Task: estimate the PBEsol result for YGa₂N₃ in #71.
Answer: calculated minimum direct energy gap 0.977 eV

Q: What does MACE-MPA-0 (machine-learned potential) give for HfTaNbC3 in P3m1 (remark: without LO-TO splitting)?
A: The highest-frequency Γ mode without LO–TO splitting is 637 1/cm.

Q: What does PET-OMat-S (machine-learned potential) give for ordered Sn₀.₄Si₀.₆ in #160?
A: The cell volume per atom is 26.3 Å3/atom.

Task: estimate the rVV10 result for BN in P63/mmc (+3.6% biaxial strain in the (0001) plane).
Answer: m_e* 0.55 mₑ

Q: What does r2SCAN give for Ba₂SrWO₆ in #148?
A: The cell volume per atom is 15.9 Å3/atom.

Q: What does PET-OMAD-S (machine-learned potential) give for hcp Fe (uniaxial [112̄0] strain of +3%, laterally clamped) (remark: without LO-TO splitting)?
A: The highest-frequency Γ mode without LO–TO splitting is 291 1/cm.

Task: estimate the HSE06 result for Ba2HfTiO6 in Fm-3m (remark: doubtful: it includes the strain energy of another functional's geometry).
Answer: ΔE vs. Pmm2 order -1.526 meV per atom

Task: estimate the MACE-MPA-0 (machine-learned potential) result for RhCu₃Al₈ in #5 ((001) biaxial strain, ε = +1.2%).
Answer: strain energy per atom 2.226 meV per atom and average in-plane stress (σ_xx + σ_yy)/2 (tensile > 0) 1.943 GPa

Task: estimate the PBE result for Pb₂TiTaO₆ in #123.
Answer: electronic DOS in a window of about ±0.2 eV centered on the Fermi energy 0.280 states/eV per atom

Q: What does SevenNet-l3i5 (machine-learned potential) give for LiBaLuTeO₆ in #216?
A: The lowest zone-center optical phonon frequency (negative if imaginary) is -291.9 1/cm.

Q: What does revTPSS give for RuCoNi in Cm (+2.4% biaxial strain in the (100) plane)?
A: The cell volume per atom is 11.8 Å3/atom.

Q: What does WC give for Sr₂BiNbO₆ in #38?
A: The hole effective mass m_h* harmonically averaged over directions is 1.616 mₑ.